Calculated properties

crystal & case & method & result \\
\hline
aqueous Si(OH)2-NH in the ring Si(OH)2NH(SiH2NH)2 & before the bond indicated by the dash is attacked & B3LYP-D4/C-PCM & Si-N distance (bond to the leaving group) 1.714 Å \\
fifth intermediate in the aqueous cleavage of the Si-N bond of Si(NH2)3-N(SiH3)2 (a cluster model of silicon nitride) by acid hydrolysis with H3O⁺ & 3 further explicit waters, etchant at 1 mol/L, associative path; at this point: adduct & B3LYP-D4/C-PCM & Si-N distance (bond to the leaving group) 2.037 Å \\
first transition structure in the reaction where the NH2O⁻ anion cleaves the Si–N bond of Si(NH2)3–N(SiH3)2 (a molecular model of silicon nitride) in water & 3 further explicit waters, etchant at 1 mol/L, associative path; at this point: Si-O forms & B3LYP-D4/C-PCM & Si-N distance (bond to the leaving group) 1.765 Å; magnitude of the imaginary frequency 105 cm-1; Si-O distance (forming bond) 2.738 Å; angle between the forming bond and the bond to the leaving group 85 degrees \\
third transition state in the aqueous cleavage of the Si-N bond of Si(NH2)2(OH)-NHSiH3 (a cluster model of silicon nitride) by H3PO4 with H3O⁺ & 3 further explicit waters, etchant at 1 mol/L, its parts already together, associative path; at this point: H transfer & B3LYP-D4/C-PCM & Si-N distance (bond to the leaving group) 1.939 Å; magnitude of the imaginary frequency 756 cm-1 \\
second intermediate species in Si–N bond rupture through attack of H2PO4⁻ on Si(NH2)3-NH2 (a molecular model of silicon nitride) in aqueous medium & 3 further explicit waters, etchant at 1 mol/L, associative path; at this point: adduct & B3LYP-D4/C-PCM & Si-N distance (bond to the leaving group) 2.067 Å; Si-O distance (new bond) 1.768 Å; angle between the new bond and the bond to the leaving group 178 degrees \\
second reaction intermediate for Si–N bond cleavage by HF in the silicon nitride cluster model SiF3-N(SiH3)2 in aqueous solution & 3 further explicit waters, etchant at 1 mol/L, associative path; at this point: adduct & B3LYP-D4/C-PCM & Si-N distance (bond to the leaving group) 1.937 Å \\
second transition state in the aqueous cleavage of the Si-N bond of SiH3-NHSiH3 (a cluster model of hydrogen-rich nitride or polysilazane) by water & 3 further explicit waters, in pure water, associative path; at this point: Si-O forms & B3LYP-D4/C-PCM & Si-N distance (bond to the leaving group) 1.919 Å; magnitude of the imaginary frequency 90 cm-1; Si-O distance (forming bond) 2.910 Å; angle between the forming bond and the bond to the leaving group 176 degrees \\
first intermediate in the aqueous cleavage of the Si-N bond of Si(NH2)3-NH2 (a cluster model of silicon nitride) by water (helped by H2PO4⁻) & 3 further explicit waters, etchant at 1 mol/L, associative path; at this point: adduct & B3LYP-D4/C-PCM & Si-N distance (bond to the leaving group) 2.060 Å; Si-O distance (new bond) 1.761 Å; angle between the new bond and the bond to the leaving group 178 degrees \\
first intermediate in the aqueous cleavage of the Si-N bond of Si(OSi(OH)3)(OH)2-NHSiH3 (a cluster model of nitride with silica on it) by HF2⁻ & 3 further explicit waters, etchant at 1 mol/L, associative path; at this point: adduct & B3LYP-D4/C-PCM & Si-N distance (bond to the leaving group) 1.744 Å; Si-F distance (new bond) 1.806 Å; angle between the new bond and the bond to the leaving group 87 degrees \\
the first intermediate in the aqueous cleavage of the Si-N bond of Si(NHSiH3)2(NH2)-NH2 (a cluster model of silicon nitride) by HF & 3 further explicit waters, etchant at 1 mol/L, associative path; at this point: adduct & B3LYP-D4/C-PCM & Si-N distance (bond to the leaving group) 1.753 Å; Si-F distance (new bond) 1.735 Å; angle between the new bond and the bond to the leaving group 91 degrees \\
the fourth transition state in the aqueous cleavage of the Si-N bond of Si(NH2)3-N(CH3)SiH3 (a cluster model of SiCN) by acid hydrolysis with H3O⁺ & 3 further explicit waters, etchant at 1 mol/L, associative path; at this point: Si-O forms and 2 H transfers & B3LYP-D4/C-PCM & Si-N distance (bond to the leaving group) 1.776 Å; magnitude of the imaginary frequency 1023 cm-1; Si-O distance (forming bond) 2.045 Å; angle between the forming bond and the bond to the leaving group 175 degrees \\
TS2 for cleavage of the Si–N bond of the SiCN model cluster Si(OH)3-NHCH3 by H3PO4 in water & 3 further explicit waters, etchant at 1 mol/L, associative path; at this point: Si-N breaks and H transfer & B3LYP-D4/C-PCM & Si-N distance (bond to the leaving group) 2.809 Å; magnitude of the imaginary frequency 68 cm-1 \\
first transition state in the aqueous cleavage of the Si-N bond of Si(OH)2-NH in the ring Si(OH)2NH(SiH2NH) (a cluster model of silicon nitride) by water & 3 further explicit waters, in pure water, associative path; at this point: Si-O forms & B3LYP-D4/C-PCM & Si-N distance (bond to the leaving group) 1.963 Å; magnitude of the imaginary frequency 96 cm-1; Si-O distance (forming bond) 2.353 Å; angle between the forming bond and the bond to the leaving group 164 degrees \\
second intermediate in the aqueous cleavage of the Si-N bond of Si(OH)3-N(SiH3)2 (a cluster model of silicon nitride) by HF with H3PO4 & 3 further explicit waters, etchant at 1 mol/L, its parts already together, associative path; at this point: adduct & B3LYP-D4/C-PCM & Si-N distance (bond to the leaving group) 1.740 Å; Si-F distance (new bond) 1.714 Å; angle between the new bond and the bond to the leaving group 93 degrees \\
second reaction intermediate for Si–N bond cleavage by HF in the silicon nitride cluster model Si(NH2)2F-NHSiH3 in aqueous solution & 3 further explicit waters, etchant at 1 mol/L, associative path; at this point: adduct & B3LYP-D4/C-PCM & Si-N distance (bond to the leaving group) 1.775 Å; Si-O distance (new bond) 2.008 Å; angle between the new bond and the bond to the leaving group 173 degrees \\
the first intermediate in the aqueous cleavage of the Si-N bond of Si(NH2)3-N(SiH3)2 (a cluster model of silicon nitride) by H3PO4 & 3 further explicit waters, etchant at 1 mol/L, associative path; at this point: adduct & B3LYP-D4/C-PCM & Si-N distance (bond to the leaving group) 1.764 Å; Si-O distance (new bond) 1.801 Å; angle between the new bond and the bond to the leaving group 96 degrees \\